Calculated properties

| Compound | Case | Theory | Result |
|---|---|---|---|
| otherwise H-terminated Ge(001)-(2×1) | reaction SiH3CH3(g) → SiH3* + CH3* (dissociative adsorption) at the two atoms of one dimer (bare Ge and bare Ge), surface cell area 2.56 nm² | r²SCAN+rVV10 | interatomic distance of the newly created Si-Ge bond in the reaction product 2.37 Å; interatomic distance of the newly created C-Ge bond in the reaction product 1.98 Å |
| H-covered Si(001)-2×1 | reaction SiCl4(g) + H* → SiCl3* + HCl(g) (exchange with a surface group; the two bonds swap partners) at a surface Ge atom next to Si, surface cell area 2.36 nm² | r²SCAN+rVV10 | interatomic distance of the newly created Si-Ge bond in the reaction product 2.37 Å |